Computed values

At the a collision-limit estimate on CCSD(T)//PBE0-D3(BJ) level, the gas-phase reaction SiCpF3 → SiCpF2 + F (remark: not checked against measurements) shows a log10 of an upper bound on the high-pressure rate constant in s⁻¹ (200 °C) of -57.4, a log10 of an upper bound on the high-pressure rate constant in s⁻¹ (300 °C) of -44.3 and a log10 of an upper bound on the high-pressure rate constant in s⁻¹ (400 °C) of -35.1.
According to rev-vdW-DF2//r²SCAN+rVV10, the reaction O-H* + BCl3 → O-BCl2* + HCl (first ligand exchange) on amorphous InGaZnO₄ with 6.9 × 10¹⁴ OH groups/cm² (1.16 nm² cell) (remark: not checked against measurements; includes a rearrangement of the surface; one patch of a glass that a learned potential made; other bonds change too) has an adsorption energy before reaction (negative if bound) of -2.09 eV.